DFT results

triclinic ordered MoS1.5Se0.5 (P-1), substitutional Fe on the Mo site (next to 4 S and 2 Se), 1 out of 8 / PBEsol / total magnetic moment per cell: 2 μB / largest local spin magnetic moment μ_spin: 1.896 μB
rhombohedral Al1 Cd1 In1 O4 (R3m) / MACE-MPA-0+D3(BJ) (machine-learned potential) / C44: 24.22 GPa / isotropic Poisson ratio (VRH): 0.381 / speed of sound (longitudinal, polycrystalline): 5.778 km s⁻¹ / S-wave velocity of the polycrystalline material: 2.533 km s⁻¹ / θD from elastic constants: 367.6 K